Crystal	Space group	Theory	Result
monoclinic palladium vanadium telluride (Pd3VTe8)	C2/m, #12	r²SCAN+rVV10	5p orbital population per Te atom (occupied states) 4.2; normalized first moment of the occupied Te 5p projected density of states about EF -3.16 eV
monoclinic W2Y2Si2C	C2/m, #12	r2SCAN	ρλ figure of merit along the worst transport axis 40.0 ×10⁻¹⁶ Ω m²
monoclinic intermetallic Ba3Pd3Pt	C2/m, #12	r2SCAN	5p orbital population per Ba atom (occupied states) 6.0; normalized first moment of the occupied Ba 5p projected density of states about EF -13.71 eV; 4d orbital population per Pd atom (occupied states) 9.6; normalized first moment of the occupied Pd 4d projected density of states about EF -2.46 eV; 5d orbital population per Pt atom (occupied states) 9.4; normalized first moment of the occupied Pt 5d projected density of states about EF -2.51 eV
orthorhombic intermetallic V3W13	Amm2, #38	r2SCAN	3d orbital population per V atom (occupied states) 3.9; normalized first moment of the occupied V 3d projected density of states about EF -1.81 eV; 5d orbital population per W atom (occupied states) 5.0; normalized first moment of the occupied W 5d projected density of states about EF -2.89 eV
LuRu3O9	P21/m	r²SCAN shifted to the HSE06 gap	long-wavelength refractive index 3.53; ion-clamped dielectric constant 12.5; refractive index n (λ = 589 nm) 4.37; long-wavelength refractive-index anisotropy 0.647; birefringence at 589 nm 0.704; optical absorption edge at 1 μm⁻¹ (direct transitions only) 1.52 eV
VMoNi4	C2/m	r2SCAN	imaginary part of the interband dielectric function at 3 eV 24; imaginary part of the interband dielectric function at 5 eV 8.4
hexagonal intermetallic Zr2Fe3Co	P6_3/mmc, #194	r2SCAN	average volume per atom 14.8 Å³/atom
tetragonal cesium magnesium cadmium phosphide (Cs2MgCdP2)	P-4m2, #115	HSE06	computed band-gap energy 1.52 eV